Computed values

Within r²SCAN, TiPr2O5 in Pnma is found to have a square root of the a-axis mean-square displacement of O at 298 K of 0.085 Å, an O rms displacement from equilibrium along b, ⟨u_b²⟩^(1/2), at 298 K of 0.075 Å and a u_rms,∥c(O, 298 K) of 0.091 Å.

Within r2SCAN+rVV10, BaGa2Se4 in Cccm is found to have a square root of the a-axis mean-square displacement of Ba at 298 K of 0.141 Å, a Ba rms displacement from equilibrium along b, ⟨u_b²⟩^(1/2), at 298 K of 0.108 Å, a u_rms,∥c(Ba, 298 K) of 0.110 Å, a square root of the a-axis mean-square displacement of Ga at 298 K of 0.091 Å, a Ga rms displacement from equilibrium along b, ⟨u_b²⟩^(1/2), at 298 K of 0.118 Å and a u_rms,∥c(Ga, 298 K) of 0.122 Å.

Within r2SCAN+rVV10, GeSiAsP in P3m1 is found to have a u_rms,∥c(Ge, 298 K) of 0.120 Å, a u_rms of Ge perpendicular to c at 298 K of 0.088 Å, a u_rms,∥c(Si, 298 K) of 0.118 Å, a u_rms of Si perpendicular to c at 298 K of 0.084 Å, a u_rms,∥c(As, 298 K) of 0.119 Å and a u_rms of As perpendicular to c at 298 K of 0.091 Å.

Within r²SCAN, ScBa2O3F in I4mm is found to have a u_rms,∥c(F, 298 K) of 0.094 Å and a u_rms of F perpendicular to c at 298 K of 0.140 Å.